DFT results

Within MACE-MPA-0 (machine-learned potential), La2Ti2O7 in C2/m, no. 12 is found to have a Hill-averaged shear modulus GH of 25.91 GPa, a Hill-averaged Young's modulus of 71.29 GPa, a VRH Poisson's ratio of 0.376, a longitudinal sound velocity vl (polycrystalline) of 5.485 km s⁻¹, an aggregate shear-wave velocity VS of 2.447 km s⁻¹ and a θD from the mean sound velocity of 320.1 K.